First-principles data

[DFT-r2SCAN] tetragonal Cs2NiCl5 (P4/mmm): phonon mean free path at 50% cumulative lattice thermal conductivity at 300 K (BTE, r2SCAN) = 5.9 nm, fractional four-phonon contribution to the inverse lifetime of heat-carrying phonons at 300 K from Boltzmann transport theory at the r2SCAN level = 12.6 %
[DFT-r2SCAN] monoclinic strontium aluminate (P2_1/c): phonon mean free path at 50% cumulative lattice thermal conductivity at 300 K (BTE, r2SCAN) = 19.1 nm, fractional four-phonon contribution to the inverse lifetime of heat-carrying phonons at 300 K from Boltzmann transport theory at the r2SCAN level = 11.9 %
[DFT-r2SCAN] monoclinic CuMnGaS3 (Cm): phonon mean free path at 50% cumulative lattice thermal conductivity at 300 K (BTE, r2SCAN) = 128.1 nm, fractional four-phonon contribution to the inverse lifetime of heat-carrying phonons at 300 K from Boltzmann transport theory at the r2SCAN level = 17.0 %
[r²SCAN+rVV10] monoclinic Ba2VBr6 (P2_1/c): phonon mean free path at 50% cumulative lattice thermal conductivity at 300 K (BTE, r2SCAN) = 19.1 nm, fractional four-phonon contribution to the inverse lifetime of heat-carrying phonons at 300 K from Boltzmann transport theory at the r2SCAN level = 10.7 %
[DFT-r2SCAN] monoclinic Ba6In2O (P2_1/c): phonon mean free path at 50% cumulative lattice thermal conductivity at 300 K (BTE, r2SCAN) = 2.1 nm, fractional four-phonon contribution to the inverse lifetime of heat-carrying phonons at 300 K from Boltzmann transport theory at the r2SCAN level = 22.1 %
[DFT-r2SCAN] hexagonal gadolinium indate: phonon mean free path at 50% cumulative lattice thermal conductivity at 300 K (BTE, r2SCAN) = 132.7 nm, fractional four-phonon contribution to the inverse lifetime of heat-carrying phonons at 300 K from Boltzmann transport theory at the r2SCAN level = 4.0 %, r2SCAN isotope effect P = (κ_pure − κ_nat)/κ_nat on the lattice thermal conductivity at 300 K = 1.58 %
[r²SCAN+rVV10] trigonal GeSiTe3 (P-31m): phonon mean free path at 50% cumulative lattice thermal conductivity at 300 K (BTE, r2SCAN) = 30.8 nm, fractional four-phonon contribution to the inverse lifetime of heat-carrying phonons at 300 K from Boltzmann transport theory at the r2SCAN level = 6.4 %
[DFT-r2SCAN] Gd2Mo3O12 (C2/c): phonon mean free path at 50% cumulative lattice thermal conductivity at 300 K (BTE, r2SCAN) = 2.0 nm, fractional four-phonon contribution to the inverse lifetime of heat-carrying phonons at 300 K from Boltzmann transport theory at the r2SCAN level = 19.0 %
[DFT-r2SCAN] rhombohedral KMn4Se8 (R-3m): phonon mean free path at 50% cumulative lattice thermal conductivity at 300 K (BTE, r2SCAN) = 17.0 nm, fractional four-phonon contribution to the inverse lifetime of heat-carrying phonons at 300 K from Boltzmann transport theory at the r2SCAN level = 13.6 %
[r²SCAN+rVV10] trigonal SrMg5Bi4 (P-3m1): phonon mean free path at 50% cumulative lattice thermal conductivity at 300 K (BTE, r2SCAN) = 11.0 nm, fractional four-phonon contribution to the inverse lifetime of heat-carrying phonons at 300 K from Boltzmann transport theory at the r2SCAN level = 14.4 %
[r²SCAN+rVV10] monoclinic Bi2ScS4Cl (C2/m): phonon mean free path at 50% cumulative lattice thermal conductivity at 300 K (BTE, r2SCAN) = 6.8 nm, isotropic average of the lattice thermal conductivity tensor at 300 K without isotopic disorder (phonon Boltzmann equation, r2SCAN meta-GGA) = 1.69 W/(m·K), fractional four-phonon contribution to the inverse lifetime of heat-carrying phonons at 300 K from Boltzmann transport theory at the r2SCAN level = 15.3 %, maximum directional lattice thermal conductivity at 300 K from the Boltzmann transport equation with r2SCAN = 2.68 W/(m·K)
[r²SCAN+rVV10] LiMn3Br8 (R-3m): phonon mean free path at 50% cumulative lattice thermal conductivity at 300 K (BTE, r2SCAN) = 7.4 nm, fractional four-phonon contribution to the inverse lifetime of heat-carrying phonons at 300 K from Boltzmann transport theory at the r2SCAN level = 9.5 %
[DFT-r2SCAN] orthorhombic Y2FeSbO7 (Imma): phonon mean free path at 50% cumulative lattice thermal conductivity at 300 K (BTE, r2SCAN) = 12.5 nm, fractional four-phonon contribution to the inverse lifetime of heat-carrying phonons at 300 K from Boltzmann transport theory at the r2SCAN level = 15.8 %
[DFT-r2SCAN] orthorhombic Nd3GaTe2 (Immm): phonon mean free path at 50% cumulative lattice thermal conductivity at 300 K (BTE, r2SCAN) = 40.0 nm, fractional four-phonon contribution to the inverse lifetime of heat-carrying phonons at 300 K from Boltzmann transport theory at the r2SCAN level = 11.9 %
[r²SCAN+rVV10] trigonal PrRhBr (P-3m1): phonon mean free path at 50% cumulative lattice thermal conductivity at 300 K (BTE, r2SCAN) = 21.2 nm, fractional four-phonon contribution to the inverse lifetime of heat-carrying phonons at 300 K from Boltzmann transport theory at the r2SCAN level = 8.0 %
[DFT-r2SCAN] hexagonal ScSnH (P-6m2): phonon mean free path at 50% cumulative lattice thermal conductivity at 300 K (BTE, r2SCAN) = 22.8 nm, fractional four-phonon contribution to the inverse lifetime of heat-carrying phonons at 300 K from Boltzmann transport theory at the r2SCAN level = 17.4 %
[DFT-r2SCAN] monoclinic SmGd3Al4O12 (Pm): phonon mean free path at 50% cumulative lattice thermal conductivity at 300 K (BTE, r2SCAN) = 97.6 nm, fractional four-phonon contribution to the inverse lifetime of heat-carrying phonons at 300 K from Boltzmann transport theory at the r2SCAN level = 4.3 %
[DFT-r2SCAN] monoclinic zinc orthotellurate (C2/c): phonon mean free path at 50% cumulative lattice thermal conductivity at 300 K (BTE, r2SCAN) = 38.9 nm, fractional four-phonon contribution to the inverse lifetime of heat-carrying phonons at 300 K from Boltzmann transport theory at the r2SCAN level = 15.5 %
[DFT-r2SCAN] orthorhombic manganese orthoborate (Pnnm): phonon mean free path at 50% cumulative lattice thermal conductivity at 300 K (BTE, r2SCAN) = 16.9 nm, fractional four-phonon contribution to the inverse lifetime of heat-carrying phonons at 300 K from Boltzmann transport theory at the r2SCAN level = 7.7 %
[r²SCAN+rVV10] rhombohedral Sn2Te3 (R-3m): phonon mean free path at 50% cumulative lattice thermal conductivity at 300 K (BTE, r2SCAN) = 15.5 nm, fractional four-phonon contribution to the inverse lifetime of heat-carrying phonons at 300 K from Boltzmann transport theory at the r2SCAN level = 7.8 %, gain in phonon thermal conductivity at 300 K on removing isotope scattering (r2SCAN with a dispersion correction) = 1.2 %
[DFT-r2SCAN] Cu2HgSnTe3Se (Cm): phonon mean free path at 50% cumulative lattice thermal conductivity at 300 K (BTE, r2SCAN) = 90.3 nm, fractional four-phonon contribution to the inverse lifetime of heat-carrying phonons at 300 K from Boltzmann transport theory at the r2SCAN level = 19.0 %
[r²SCAN+rVV10] hexagonal ditungsten nitride (P6_3/mmc): phonon mean free path at 50% cumulative lattice thermal conductivity at 300 K (BTE, r2SCAN) = 143.5 nm, fractional four-phonon contribution to the inverse lifetime of heat-carrying phonons at 300 K from Boltzmann transport theory at the r2SCAN level = 8.1 %
[DFT-r2SCAN] monoclinic Ba2PrOsO6 (C2/m): phonon mean free path at 50% cumulative lattice thermal conductivity at 300 K (BTE, r2SCAN) = 3.0 nm, fractional four-phonon contribution to the inverse lifetime of heat-carrying phonons at 300 K from Boltzmann transport theory at the r2SCAN level = 19.5 %
[DFT-r2SCAN] monoclinic La2SnTe (C2/c): phonon mean free path at 50% cumulative lattice thermal conductivity at 300 K (BTE, r2SCAN) = 48.3 nm, r2SCAN four-phonon scattering fraction for heat-carrying modes at 300 K = 16.51 %